Calculated properties

## NaZn3InTe5 (sodium zinc indium telluride) (space group P2_13)
DFT-HSE06 results
computed direct band gap: 1.76 eV

## Mg2SnSiP4 (space group I-4)
DFT-HSE06 results
computed direct band gap: 2.32 eV
computed electronic band gap Eg with SOC included: 2.31 eV